First-principles data

According to MACE-MPA-0 (machine-learned potential), FeInO₄ (space group #14) has a bulk elastic modulus of 125 GPa.
According to TM, Ru₅CoNi (space group #160) (remark: doubtful: it includes the strain energy of another functional's geometry) has a formation energy from the elements of 0.16 eV/atom.
At the WC level, RuNb3CrN5 (space group Imm2) shows a DOS near EF (about ±0.2 eV) of 0.451 states/eV per atom, a spin polarization P close to the Fermi level of 17.33 % and a maximum local spin moment of 2.745 μ_B.
At the PBEsol level, ordered Hf₀.₅Ti₀.₅Si₂ (space group #22) (under biaxial strain of +2.4% in the (001) plane) shows a DOS near EF (about ±0.2 eV) of 0.353 states/eV per atom and a direction-averaged in-plane stress σip (positive for tension) of 6.886 GPa.
According to HSE06, PbBiAsSe5 (space group P-1) has a mass per unit volume of 6.114 g/cc, a mean NN distance of 2.499 Å, a length of lattice vector a of 7.198 Å, a length of lattice vector b of 8.625 Å, a lattice parameter c of 8.874 Å and a d_avg (Se site to first-shell neighbours) of 2.578 Å.
According to r2SCAN, BaPd₄O₈ (space group #166) has a mass per unit volume of 5.501 g/cc, a mean NN distance of 2.095 Å, a length of lattice vector a of 6.209 Å and a mean distance d_avg of the 6 nearest atoms from the Pd site of 2.058 Å.
At the HSE06 level, La3In3ZrTe8 (space group R-3m) shows a calculated band gap of 0.19 eV.
At the r2SCAN level, AuCuSb (space group P213) shows a V/N of 19.4 A^3/atom.